LiAgIn₂Se₄ (Pmn2₁) was studied in r2SCAN+rVV10, where its formation energy from the elements equals -0.76 eV atom⁻¹.

Cs₃FeO(AsO₄) (Ima2) was studied in r2SCAN+U, where its formation energy from the elements equals -1.68 eV atom⁻¹.